Computed values

AgAsSe (space group Pnma) by r²SCAN → G 10 GPa, elastic modulus (E) 29 GPa
NaSi₂N₃ (space group Cmc2₁) by r²SCAN → G 125 GPa, elastic modulus (E) 311 GPa
In₂BiTe₃ (space group Immm) by r2SCAN+rVV10 → G 19 GPa, elastic modulus (E) 49 GPa
V₃Sc₂O₈ (space group P1̄) by r2SCAN+U → G 76 GPa, elastic modulus (E) 202 GPa
Cu2FeO4 (space group Imma) by r2SCAN+U+rVV10 → G 66 GPa, elastic modulus (E) 175 GPa
Rh5CdGa4 (space group P4/mmm) by r²SCAN → G 79 GPa, elastic modulus (E) 209 GPa
AuPd₂Sc (space group Pmmn) by r2SCAN+rVV10 → G 50 GPa, elastic modulus (E) 137 GPa
Sc₆As₂S (space group C2/m) by r²SCAN → G 52 GPa, elastic modulus (E) 129 GPa
PtY₃O (space group Cmcm) by r2SCAN+rVV10 → G 41 GPa, elastic modulus (E) 108 GPa
Ti₂PbO₆ (space group C2/m) by r2SCAN+rVV10 → G 67 GPa, elastic modulus (E) 176 GPa
Y4ThN5 (space group I4/m) by r2SCAN+rVV10 → G 116 GPa, elastic modulus (E) 285 GPa
Ga₃Pt₈La₃ (space group Pnnm) by r2SCAN+rVV10 → G 39 GPa, elastic modulus (E) 107 GPa
In₃Ag₈ (space group P2₁/m) by r²SCAN → G 26 GPa, elastic modulus (E) 70 GPa
Ti₅S₈ (space group C2/m) by r²SCAN → G 53 GPa, elastic modulus (E) 127 GPa
NbCr₁₅Ca₁₆O₄₈ (space group P1̄) by r2SCAN+U → G 106 GPa, elastic modulus (E) 268 GPa
LuOs3B2 (space group P6/mmm) by GGA-PBEsol → G 139 GPa, elastic modulus (E) 357 GPa